| crystal | symmetry | case | method | result |
|---|---|---|---|---|
| Ag<sub>2</sub>S | Cmcm, orthorhombic | (001) plane strained biaxially by -1% | DFT (PBEsol) | E<sub>strain</sub> 1.362 meV per atom; average in-plane normal stress (+ tensile, − compressive) -1.126 GPa |
| GeSiN<sub>2</sub>O | Cm, monoclinic | (001) plane strained biaxially by -1% | DFT (PBE) | volume 13.0 Å³/atom |